- RhSn in P2₁3, #198: DFT-r2SCAN total magnetic moment per atom 0.00 μB per atom
- KHf₄S₈ in F4̄3m, #216: DFT-PBE total magnetic moment per atom 0.00 μB per atom
- SrCaCu in Fmmm, #69: DFT-PBE total magnetic moment per atom 0.00 μB per atom
- Be3CH2 in P-62m: DFT-r2SCAN total magnetic moment per atom 0.00 μB per atom
- AgIO₃ in C2, #5: DFT-PBEsol total magnetic moment per atom 0.00 μB per atom
- TaCoP in Pnma, #62: DFT-PBEsol total magnetic moment per atom 0.00 μB per atom
- Cs2AgGaBr6 in P4/mmm: HSEsol total magnetic moment per atom 0.00 μB per atom
- Rb4Bi5Se10 in C2/m: r²SCAN+rVV10 total magnetic moment per atom 0.00 μB per atom